Compound; Space group; System; Functional; Remark; Result
the gas-phase oxidative addition Co(CO)3 + Si2H6 → Co(SiH3)2(CO)3; -; -; transition-state theory with Eckart tunneling on PBE0-D3(BJ)//ωB97X-D3(BJ); "the same calculation in ωB97M-V missed its lab check on rates; overstated, as the saddle lies below the reactants; may be far slower at low pressure"; "base-10 logarithm of the limiting high-pressure rate constant k_∞ in cm³ molecule⁻¹ s⁻¹ at 100 °C -10.9; base-10 logarithm of the limiting high-pressure rate constant k_∞ in cm³ molecule⁻¹ s⁻¹ at 200 °C -11.6; base-10 logarithm of the limiting high-pressure rate constant k_∞ in cm³ molecule⁻¹ s⁻¹ at 300 °C -12.0; base-10 logarithm of the limiting high-pressure rate constant k_∞ in cm³ molecule⁻¹ s⁻¹ at 400 °C -12.3"
As DB (neighbors: 2 Ga, 1 Al) near the Al2O3/GaAs(001) interface (As-terminated GaAs); -; 1.0 Å into the GaAs from interface 2, the lower As-terminated (001) face of GaAs against Al2O3, total charge 0, reaction: As• + H2O → As-OH + H; HSE; "one path at one site in one model; the released atom ends up bonded, not free; an end point may not be fully relaxed; more than one step, with one saddle converged; the path dips below its start; the reactants have a lower arrangement; not checked against measurements"; forward barrier height 1.13 eV
BuPO3H2 adsorbed on amorphous SiO2 with 4.1 F per nm²; -; 0.69 intact molecules per nm²; rev-vdW-DF2//r²SCAN+rVV10; "not checked against measurements; one small patch, and a learned potential made the glass; the surface is metastable, as it has a lower form"; adsorption energy E_ads (negative = exothermic) -1.17 eV
YPtAs; P63/mmc; r2SCAN structure; GGA-PBEsol; -; "(ρ₀λ)_a, constant mean free path 41.4 ×10⁻¹⁶ Ω m²; ρ₀λ product along c (constant mean free path approximation) 18.6 ×10⁻¹⁶ Ω m²; resistivity-mean free path product ρλ in the constant-λ approximation (from the orientationally averaged conductivity) 29.4 ×10⁻¹⁶ Ω m²"
adsorbed SiHF2 on Co/Si-terminated CoSi2(110); -; -; rev-vdW-DF2; -; "net Bader charge of the adsorbate -0.11 e; adsorption-induced work function change at a coverage of one adsorbate per 1.21 nm² 0.23 eV; highest unscaled harmonic adsorbate frequency ω_max 1634 cm-1"
initially bare NiAl(110), after adsorbing 4.3 I per nm²; -; reaction HI(g) → I(surface) + 1/2 H2(g), 0.92 nm² cell; rev-vdW-DF2//r²SCAN+rVV10; r2SCAN+rVV10 missed its lab check; ΔE_r averaged over coverage from 0 to this value -1.60 eV
gaseous ZrCl2(OEt); -; name: dichloro(ethoxo)zirconium; ωB97M-V//ωB97X-D3(BJ); -; "Zr 4d AO contribution to the ionized MO (vertical ionization) 68 %; Zr 5s AO contribution to the ionized MO (vertical ionization) 27 %; proportion of the orbital losing an electron on vertical ionization that is not described by the free atoms' occupied shells 4 %; root-mean-square orbital radius r_rms of the electron removed by vertical ionization 1.6 Å"
pseudomorphic Mo/TiC(100) with a clean substrate surface; -; -; RPBE; the same calculation in r2SCAN+rVV10 missed its lab check on wetting; "layer 1 addition energy per atom, relative to the equilibrium bulk metal (negative: wets) 1.17 eV; film growth energy per atom for monolayer 2, referenced to the relaxed bulk metal -0.02 eV; film growth energy per atom for monolayer 3, referenced to the relaxed bulk metal 0.27 eV; γ(1 ML/substrate) − γ(bare substrate), with μ_metal = E_bulk 2.01 J/m2; binding energy per atom of the first monolayer relative to free atoms (positive = bound) 4.48 eV"
aqueous cleavage of the Si-O bond of SiF2-O in the ring SiF2O(SiH2O)2 (a cluster model of strained SiO2) by water; -; associative route in pure H₂O, 3 explicit waters in addition to the reactants; r²SCAN-D4/SMD//B3LYP-D4; this method missed its lab check; G(product complex) − G(separated reactants) at 25 °C -7.8 kJ/mol
monoclinic WO3 (tungstia); P2_1/c; fluorine at an interstitial site (F_i); r²SCAN with HSE06 band edges; "a lower state may be missing; a charge may not be stable; the host's gap is unsure; the carriers probably lie mostly on the host's atoms"; "(+2/+1) double donor level above the valence band 1.61 eV; (+2/+1) double donor level below the conduction band 1.50 eV"
amorphous phase of In-Ga-Zn-O with 1:1:2 cation stoichiometry; -; "Zn atom (bonded to 4 O; 3.42 Å from the defect) at interstitial H (charge +1; as a hydroxyl; nearest metals Ga at 2.3 Å, Zn at 2.4 Å, Zn at 2.5 Å, Zn at 2.6 Å and In at 3.1 Å)"; HSE06 on r²SCAN geometries; "such values missed their lab check; a learned potential made the glass"; C_Q(⁶⁷Zn) -26.3 MHz
otherwise H-covered diamond(111); -; "reaction CH3* → CH2* + H* (decomposition of an adsorbed fragment; the group's H moves to a surface C atom that is two bonds from its site) at two neighbouring top atoms (C-CH3 and bare C), 0.88 nm² cell"; r²SCAN+rVV10; -; product bond length r(H–C) for the newly formed bond 1.11 Å
a 5-layer stack of WSe2 in AbA BcB CaC AcA CbC stacking; -; sites lettered from the bottom, anions in capitals; rev-vdW-DF2; not checked against measurements; "⟨φ⟩_2 − ⟨φ⟩_1 (layer averages of the electrostatic potential at the atoms, numbered from the lowest layer) -42.6 mV; ⟨φ⟩_3 − ⟨φ⟩_2 (layer averages of the electrostatic potential at the atoms, numbered from the lowest layer) -52.5 mV; ⟨φ⟩_4 − ⟨φ⟩_3 (layer averages of the electrostatic potential at the atoms, numbered from the lowest layer) -1.7 mV; ⟨φ⟩_5 − ⟨φ⟩_4 (layer averages of the electrostatic potential at the atoms, numbered from the lowest layer) -61.1 mV"
NH3_ad on N-term. ε-TaN(10-11); -; -; rev-vdW-DF2; this method missed its lab check on binding energies; "ΔG_ads (harmonic approximation, 200 °C, 10 Pa) -0.53 eV; ΔG_ads (harmonic approximation, 300 °C, 10 Pa) -0.31 eV; ΔG_ads (harmonic approximation, 400 °C, 10 Pa) -0.08 eV"
Cl interstitial defect in amorphous Ga2O3; -; charge -1, as a chloride ion, with Cl bonded to Ga at 2.31 Å, Ga at 2.35 Å; r²SCAN; a learned potential made the glass; "highest defect-mode frequency in the harmonic, fixed-host approximation 267 cm-1; Bader charge on that Cl atom -0.62 e"
atomic H adsorbed on Ru(0001) precovered with 1.3 cymene per nm²; -; 1.59 nm² cell, cymene: p-cymene; optB88-vdW//rev-vdW-DF2; "the same calculation in rev-vdW-DF2 missed its lab check on clean surfaces; the clean surface's cell may differ in width"; shift in adsorption energy vs. the clean surface (positive if weaker) -0.01 eV
gaseous CuF(dmap); -; name: (1-dimethylamino-2-propoxo)fluorocopper; B2GP-PLYP-D3(BJ)//ωB97X-D3(BJ); "not checked against measurements; a ground state's spin is unsure; the ion is at best metastable"; adiabatic IE 8.74 eV
InP (F-43m) with Te on 6.25% of the P sites (1.2×10²¹ cm⁻³); -; periodic array of neutral dopants, at the undoped r2SCAN+rVV10 lattice, no spin-orbit coupling; r²SCAN; the same calculation in HSE06 missed its lab check; computed carrier-induced bandgap shift at matched electron density (undoped host, uniform neutralising background) -0.018 eV
amorphous Si3N4, surface groups: 4.3 NH2/nm² + 4.3 NH/nm²; -; reaction N-H* + SiMe3(NMe2) → N-SiMe3* + HNMe2 (SiMe3(NMe2) = (dimethylamino)trimethylsilane), A = 1.16 nm² per cell; optB88-vdW//r²SCAN+rVV10; "r2SCAN+rVV10 missed its lab check on barriers; its edge-sharing tetrahedra may be unusually reactive; one patch of a glass that a learned potential made; the slab has a lower form"; "activation barrier from the adsorbed state 1.37 eV; energy of the transition state with respect to the separated reactants 0.52 eV"
monoclinic InGaZnO4 (indium gallium zinc oxide); P2/m; zinc-on-indium antisite defect (ZnIn), Ga and Zn ordered in rows, charge +1, spin 1, on the In site with 6 O at a mean 2.19 Å, about Cs symmetry, nucleus: In with 6 O at 2.14 to 2.22 Å, 2.19 Å from the atom with the most spin, mean of 2 alike; PBEsol on HSE06 geometries; the isotropic part lacks core polarization; "isotropic part of the ¹¹⁵In hyperfine interaction -51.0 MHz; axial component of the ¹¹⁵In hyperfine tensor, (A∥ − a_iso)/2 -0.13 MHz"
Co_6 cluster adsorbed on Ti(0001); -; putative global minimum, unreacted with the surface; GGA-PBEsol; "the same calculation in r2SCAN+rVV10 missed its lab check; a larger cell may hold a lower, longer shape; the program warned about an electronic state; the slab's magnetism may be an artefact; its magnetic state differs between methods"; "ΔE per atom relative to bulk metal -0.02 eV; energy released per atom on forming the adsorbed cluster from free gas-phase atoms (positive if exothermic) 5.84 eV; fragmentation energy into adsorbed clusters of 4 and 2 atoms 0.22 eV; fragmentation energy into adsorbed clusters of 3 and 3 atoms 0.20 eV"
surface reaction Al(CH3)3* + ScBr3* ⟶ Al(CH3)3Br* + ScBr2* on the Al/Sc-terminated Al3Sc(111) slab; -; -; rev-vdW-DF2; "this method missed its lab check; the saddle is only one stage's, and another may be higher; DFT didn't follow the whole path; the top lies below the separated reactants or products"; activation energy relative to the separately adsorbed reactants 0.71 eV
process e⁻ + SiF2(OH) → SiF2⁻ + OH (DEA, gas phase); -; -; r²SCAN-D4//ωB97X-D3(BJ); not checked against measurements; thermodynamic energy threshold E_thr at 0 K 3.14 eV
gas-phase dissociative electron attachment e⁻ + ZrMeCl3 → ZrCl3 + CH3⁻; -; -; CCSD(T)//ωB97X-D3(BJ); not checked against measurements; thermodynamic energy threshold E_thr at 0 K 2.94 eV
V + Cr system (two neutral atoms in free space); -; lowest electronic state found, unrestricted calculation; scalar-relativistic r²SCAN; -; "⟨S^2⟩ at 0.5 Å separation 3.76; ⟨S^2⟩ at 0.6 Å separation 0.76; ⟨S^2⟩ at 0.7 Å separation 0.76; ⟨S^2⟩ at 0.8 Å separation 0.75; ⟨S^2⟩ at 0.9 Å separation 0.75; ⟨S^2⟩ at 1 Å separation 0.75"
polar orthorhombic (space group No. 29) Hf0.5Zr0.5O2 co-substituted with La (6.25% of cation sites) and Sc (6.25% of cation sites) plus compensating O-site vacancies (3.12% of O sites); -; no applied stress, one quasirandom Hf14Zr14La2Sc2O62 supercell, single-domain homogeneous reversal, Pbcm-mediated, O crossing from one side of the cation planes to the other; GGA-PBEsol; "not checked against measurements; the polar phase is strongly distorted"; "energy barrier to polarisation reversal, ΔE_b 154.2 meV per formula unit; E_reversed − E_initial (dopants fixed in place) 54.2 meV per formula unit; switched charge density along c divided by two (P_s) 71.9 μC cm⁻²"
H2S/Co(0001), clean surface; -; coverage 1.19 per nm², reacted: split into S (on Co) and 2 × H (on Co), 2 S-H bonds opened; RPBE; "the same calculation in r2SCAN+rVV10 missed its lab check; other products may be lower"; reactive adsorption energy E_ads vs. gas-phase adsorbate (more negative = stronger binding) -2.16 eV
Al2O3 in the amorphous state; -; one Ar atom, at the minimum-energy site of one simulation cell, centre 2.51 Å from the closest atom of the guest-free glass, closest contact Ar···O = 2.69 Å; PBE0-D3(BJ) on r²SCAN+rVV10 geometries; "not checked against measurements; a learned potential made the glass"; energy of solution from the gas phase (negative if energetically favourable) 0.71 eV
In-Ga-O in the amorphous phase (In:Ga at. ratio 2:1); -; "O atom (bonded to 3 In and 1 Ga; 3.02 Å from the defect) at an O vacancy holding two H (charge 0; as two H on metals; the missing O was bonded to 4 In; nearest metals In at 2.1 Å, In at 2.2 Å, In at 2.6 Å, In at 2.6 Å and In at 3.5 Å)"; LAK on r²SCAN geometries; "such values missed their lab check; a learned potential made the glass"; C_Q(¹⁷O) -3.65 MHz
the reaction CH3CH* → CH3C* + H* on Sc/Si-terminated ScSi(010) (axes c < a < b); -; -; r²SCAN+rVV10//rev-vdW-DF2; the same calculation in rev-vdW-DF2 missed its lab check; intrinsic activation energy of the surface step, from the adsorbed reactant 0.90 eV
gas-phase reaction [V(OH)4]2 → 2 V(OH)4; -; -; ωB97M-V//PBE0-D3(BJ); "not checked against measurements; a ground state's spin is unsure"; "dissociation enthalpy ΔH at 298 K 91.3 kJ/mol; ΔG_rxn at 298 K and 1 bar 30 kJ/mol; ΔG_rxn at 500 K and 1 bar -13 kJ/mol; ΔG_rxn at 700 K and 1 bar -57 kJ/mol"
Si (Fd-3m) with Te on 1.85% of the Si sites (9.2×10²⁰ cm⁻³); -; periodic array of neutral dopants, at the undoped r2SCAN lattice, no spin-orbit coupling; HSE06 on r²SCAN geometries; not checked against measurements; "E_F − E_C (rigid-band approximation, undoped host at the same electron concentration) 0.395 eV; rigid-band density of states at the Fermi level of the undoped host at the same electron concentration 8.1e+21 per eV per cm³"